Calculated properties

Task: estimate the r2SCAN+rVV10 result for the Mo(110)/MoN-terminated MoN(11−20) interface.
Answer: work of separation 4.55 J/m², work of adhesion (at most twice the metal's surface energy) 4.55 J/m², contact angle 69.5 degrees and spacing 1.78 Å

Task: estimate the r2SCAN+rVV10 result for tetragonal Sr4P2O(001) on top of rock-salt CdO(100).
Answer: work of separation 0.964 J/m², shortest distance across 2.46 Å and interface dipole -0.688 eV

Task: estimate the a dielectric-dependent hybrid + SOC result for a SrGeO3/CaSnO3 heterostructure on a (001) SrTiO3 substrate.
Answer: hole barrier from the first layer into the second 0.770 eV, calculated first layer's gap 2.21 eV and calculated second layer's gap 5.19 eV

Q: What does r2SCAN+rVV10 with HSE06 band edges give for a Mg(OH)2/MoSe2 van der Waals heterostructure (remark: this method failed a lab check: barrier for holes)?
A: The hole barrier from the lower sheet into the upper is 0.109 eV.

Q: What does r2SCAN+rVV10 with HSE06 band edges give for a WSTe/PtSSe van der Waals heterostructure?
A: The electron barrier from the lower sheet into the upper is 0.837 eV.

Q: What does r2SCAN+rVV10 with HSE06 band edges give for a film of perovskite SrBiO3(011) on orthorhombic InGaN2(100) [wurtzite (11-20)]?
A: The valence offset (film less substrate) is -0.0535 eV and the conduction offset (film less substrate) is -0.558 eV.

Q: What does r2SCAN+rVV10 give for fcc Pt(111) on top of orthorhombic Na2PtO2(011) (remark: this method failed a lab check: work of separation)?
A: The work of separation is 1.14 J/m².

Q: What does r2SCAN+rVV10 give for cubic YP(100) on top of orthorhombic IrGe(001)?
A: The work of separation is 1.58 J/m², the shortest distance across is 2.35 Å and the contact potential is -0.692 eV.

Q: What does r2SCAN with HSE06 band edges give for IrZn on top of a-Al2O3 (remark: a learned potential made the glass; doubtful)?
A: The hole barrier is 4.18 eV.

Task: estimate the r2SCAN+rVV10 result for the Ag(001)/LiYF4(112) interface (remark: this method failed a lab check: a work of adhesion's change between two substrates).
Answer: work of separation 0.410 J/m², work of adhesion (at most twice the metal's surface energy) 0.412 J/m² and contact angle 133 degrees

Q: What does r2SCAN+rVV10 give for tetragonal TiAlN2(001) [rock salt (100)] on top of cubic AlP(110)?
A: The shortest distance across is 1.98 Å and the interface dipole is -2.98 eV.

Q: What does r2SCAN+rVV10 with HSE06 band edges give for Pm-3m BaZrO3(110) on P21/c SrBiO3(010)?
A: The valence offset (film less substrate) is -1.63 eV and the conduction offset (film less substrate) is 1.96 eV.